wurtzite ZnO (P63mc), vacancy of Zn next to interstitial H, charge 0, spin 1/2, about C1 symmetry, nucleus: Zn with 4 O at 1.94 to 2.00 Å, 2.0 Å from the atom with the most spin, the lower in isotropic coupling's size of 2 such
functional: DD-PBE0 on HSE06 geometries
remark: the isotropic part lacks core polarization
a_iso(⁶⁷Zn): -18.0 MHz
axial hyperfine parameter b(⁶⁷Zn) (where A∥ = a + 2b): -1.73 MHz